r2SCAN meta-GGA run on tetragonal AlCa3N3 [P4/mmm, no. 123], under uniaxial strain of +2% in the [001] direction, other dimensions fixed (remark: without LO-TO splitting) finished: highest Γ-point phonon frequency = 966 cm^-1
DFT (PBEsol) run on tetragonal HgPdYGe2 [I-4m2, no. 119] finished: atomic volume = 19.3 Å³ per atom
revTPSS run on cubic Zn4MoZr [F-43m, no. 216] finished: N(E) within ~0.2 eV of EF = 0.422 states/eV per atom
evGW0@PBEsol run on hexagonal CaHOI [P63mc, no. 186], pressurized to 1.5 GPa finished: computed band gap = 5.52 eV
r2SCAN+D3(BJ) run on InAlGa2P3As [Pm] (remark: doubtful: it includes the strain energy of another functional's geometry) finished: formation energy referenced to the Amm2 phases of InGa3P3As and InAl3P3As = -0.935 meV atom⁻¹
DFT (PBEsol) run on hexagonal SnCuY3S7 [P63, no. 173] finished: lowest optical phonon frequency at Γ (imaginary shown as negative) = 54.04 cm^-1, ⟨ε∞⟩ = 8.475, static refractive index n(0) averaged over directions = 2.911
DFT (PBEsol) run on orthorhombic In3Zn3La3Eu2Ca [Imm2, no. 44] finished: N(E) within ~0.4 eV of EF = 1.554 states/eV per atom, spin polarization near EF = 57.23 %, max. Γ phonon freq. (computed cell) = 171.5 cm^-1, largest single-site spin moment (m_max) = 6.879 μ_B, formation energy referenced to the F-43m phases of CaLaZnIn and EuLaZnIn = 3.450 meV atom⁻¹
HSE06 hybrid DFT run on tetragonal Al2AgNiRu [I4mm, no. 107] finished: N(E) within ~0.2 eV of EF = 0.244 states/eV per atom
r2SCAN meta-GGA run on monoclinic SnSi2Ge3 [Cm, no. 8], +2% equibiaxial strain in (001), other strain components zero finished: strain energy per atom = 9.991 meV atom⁻¹, average in-plane stress (tensile positive) = 3.242 GPa
r2SCAN meta-GGA run on orthorhombic Ge3SiO8 [Cmmm, no. 65] finished: VRH shear modulus G = 165.2 GPa, aggregate Young's modulus Y (VRH) = 410.7 GPa, polycrystalline Poisson's ratio ν (Hill average) = 0.243, polycrystalline longitudinal sound velocity = 9.169 km/s, aggregate shear-wave velocity VS = 5.343 km/s, elastic-constant Debye temperature TD = 850.2 K
r2SCAN meta-GGA run on monoclinic NbTaIn2O8 [P2, no. 3], under biaxial strain of +0.75% in the (010) plane finished: a = 4.886 angstrom, length of lattice vector b = 5.753 angstrom, lattice parameter c = 5.201 angstrom, D_calc = 7.174 g cm⁻³, ⟨dNN⟩ = 1.963 angstrom, shortest Ta nearest-neighbour distance = 1.898 angstrom
RPA@r2SCAN run on monoclinic AlBrI2 [Cm, no. 8] finished: enthalpy of formation = -1.13 eV per atom